Computed values

With DFT-PBEsol, we obtain for the band of the symmetric Hf-Cl stretch of Cl bonded to Hf (one mode per cell) at the reacting site after the step HfCl3* → HfCl2* + Cl* (earlier: HfCl4 dissociates at its bond to Cl) on bare buckled-dimer Si(100)-p(2×2) surface (computational cell 1.2 nm² in area) (remark: the product may have lower forms) a harmonic frequency of 382 cm⁻¹.
With PW6B95-D3(BJ)//ωB97X-D3(BJ), we obtain for the gas-phase protolysis SiH(N(CH3)2)3 + N2H4 → Si(N(CH3)2)3(NHNH2) + H2 (remark: the same calculation in ωB97M-V missed its lab check on activation energies) a ΔH‡(298 K) relative to separated reactants on the singlet surface of 141.2 kJ/mol.
Calculations on the reaction Ru(CH2CHCH2)2(cod)* → Ru(CH2CHCH2)(CH2CHCH)(cod)* + H* on Ru(0001) precovered with 7.5 CO per nm² (1.59 nm² cell, cod: 1,5-cyclooctadiene) with optB88-vdW//rev-vdW-DF2 (remark: the same calculation in rev-vdW-DF2 missed its lab check on clean surfaces' barriers) yield an E_a from the adsorbed reactant of 0.76 eV.
With r2SCAN-D4/SMD//B3LYP-D4, we obtain for the ethylenediamine-assisted Si–O hydrolysis step in the aqueous etching of SiO₂ (modeled by the Si(OSiH₃)₃-OH cluster) (associative pathway, second alternative to the lowest one located, 3 additional explicit waters, etchant concentration 1 mol/L) (remark: this method missed its lab check) a Gibbs free energy of activation ΔG‡ at 25 °C for the greatest climb from the reactants or any previously reached minimum of 60.8 kJ/mol.
Calculations on an O monovacancy in alpha-SnO (net magnetization 0 μB (q = +2), 1 μB (q = +1)) with HISS (remark: one charge is never the lowest (negative U)) yield a mass-weighted structural difference ΔQ = (Σ m_i ΔR_i²)^½ between charge states +2 and +1 of 4.93 amu^½ Å and a maximum ionic displacement between the +2 and +1 charge states of 0.28 angstrom.
Calculations on Sb on Zn's site in wurtzite ZnO (P63mc) (net spin 0 μB at charge +3 and 1 μB at charge +2, in a metastable form at charge +3) with HISS (remark: one charge is never the lowest (negative U); such values missed their lab check) yield an optical ionization energy (vertical) for electron detrapping from charge +2 of 2.68 eV and a vertical luminescence energy for valence-band hole capture, initial defect charge +2 of 0.78 eV.
With r2SCAN+rVV10//rev-vdW-DF2, we obtain for NbBr₅* dissociation into NbBr₄* and Br* on Si-terminated NbSi₂(10-12) with 7.8 preadsorbed Cl atoms per nm² (slab area 1.53 × 10⁻¹⁴ cm² per cell) (remark: the same calculation in rev-vdW-DF2 missed its lab check on clean surfaces' barriers; the layer has a lower arrangement that the search missed; the surface itself rearranges; the layer rearranges into a higher form than its reference, and a lower one may exist; it binds differently on the clean surface) a ΔΔE_TS (covered − clean, each vs. gas phase) of 2.65 eV.
Calculations on the elementary step Mo(CO)₂* → Mo(CO)* + CO* on Mo(110) at an C precoverage of 11.6 nm⁻² (slab area 1.12 × 10⁻¹⁴ cm² per cell) with RPBE//rev-vdW-DF2 (remark: the layer has a lower arrangement that the search missed; the surface itself rearranges; counts from the reactant's rearranged layer; the search may have missed a lower arrangement of the layer; may include a further rebuilding of the surface; the clean surface's value is doubtful) yield a ΔΔE_TS (covered − clean, each vs. gas phase) of 0.04 eV.
With DFT-r2SCAN, we obtain for an O atom (bonded to 1 In and 4 Zn; 3.07 Å from the defect) at an O vacancy holding one H (charge +1; as H on metal; the missing O was bonded to 2 In and 2 Zn; nearest metals Zn at 1.9 Å, In at 2.1 Å, In at 2.2 Å, Zn at 2.7 Å and Zn at 3.4 Å) in amorphous In-Zn mixed oxide with a molar In-to-Zn ratio of 1:2 (remark: such values missed their lab check; a learned potential made the glass; includes a lasting rearrangement of the glass; the sign means little, as η is near 1) a ¹⁷O quadrupole coupling constant (C_Q) of -1.36 MHz and an electric-field-gradient (EFG) asymmetry η of 0.90.
Calculations on the 9 O atoms (those within 4 Å of the defect) at an O vacancy (charge +2; the missing O was bonded to 4 In; nearest metals In at 2.4 Å, In at 2.5 Å, In at 2.5 Å, In at 2.7 Å and Zn at 3.5 Å) in amorphous In-Zn mixed oxide with a molar In-to-Zn ratio of 2:1 with DFT-r2SCAN (remark: not checked against measurements; a learned potential made the glass; without the cell's charged background, about 0.2 eV higher per unit of positive charge) yield a mean O 1s binding energy shift in the initial-state approximation, relative to the same atoms without the defect of 0.17 eV.
Calculations on a Zn atom (bonded to 5 O; to 6 O without the defect; 3.68 Å from the defect) at an O vacancy holding two H (charge +2; as one H on metal and a hydroxyl; the missing O was bonded to 1 In and 2 Zn; nearest metals Zn at 1.9 Å, Zn at 2.0 Å, In at 2.1 Å, In at 3.3 Å and Ga at 3.4 Å) in amorphous In-Ga-Zn oxide (In:Ga:Zn = 3:1:2) with LAK on r2SCAN geometries (remark: such values missed their lab check; a learned potential made the glass) yield a C_Q (e²qQ/h) of ⁶⁷Zn of 15.4 MHz.
Calculations on the gas-phase ligand-exchange reaction Co(CH₂CHCH₂)(CO)₃ + SiCl₄ → CoCl(CO)₃ + SiCl₃CH₂CHCH₂ with transition-state theory with Eckart tunneling on PBE0-D3(BJ)//ωB97X-D3(BJ) (remark: not checked against measurements; needs a change of spin, so may be far slower; another path, which needs no crossing of spins, may set the rate) yield a log10(k_∞/cm³ molecule⁻¹ s⁻¹) at 100 °C on the triplet surface of -32.5, a log10(k_∞/cm³ molecule⁻¹ s⁻¹) at 200 °C on the triplet surface of -28.4, a log10(k_∞/cm³ molecule⁻¹ s⁻¹) at 300 °C on the triplet surface of -25.8 and a log10(k_∞/cm³ molecule⁻¹ s⁻¹) at 400 °C on the triplet surface of -23.9.
With binary-encounter-Bethe (BEB) theory on G0W0 levels//ωB97X-D3(BJ), we obtain for gaseous SnF4(PMe3) (name: tetrafluoro(trimethylphosphine)tin) (remark: not checked against measurements) an electron-impact TICS at 100 eV of 19.5 Å², an electron-impact TICS at 200 eV of 16.5 Å², an electron-impact TICS at 500 eV of 10.2 Å² and an electron-impact TICS at 1000 eV of 6.28 Å².
Calculations on F on the C site in 3C-SiC (net magnetization 0 μB (q = +3), 1 μB (q = +2)) with HISS (remark: this method missed its lab check) yield an ε(2+/3+) − E_v of 1.55 eV and an E_c − ε(2+/3+) of 1.20 eV.
Calculations on Na migration by the vacancy mechanism in ZrSi2 (Cmcm) (on Si's site, paired with a vacancy of Si, axes c < a < b, rich limits set by the pure elements or spontaneous vacancies, ignoring other compounds) with PBEsol on r2SCAN geometries (remark: the same calculation in r2SCAN missed its lab check; diffusion in real samples may be far faster) yield an activation energy of diffusion with equilibrium vacancies, Zr-rich of 1.21 eV and an activation energy of diffusion with equilibrium vacancies, Si-rich of 2.35 eV.
With DFT-HSE06, we obtain for a Si dangling bond (backed by two Si and one O) with added H near the interface of SiO2 on Si(001) under 1.5% biaxial tension (0.8 angstroms inside the silicon from interface 2) (remark: one site in one model) a net spin magnetic moment in charge state 0 of 0.00 μB.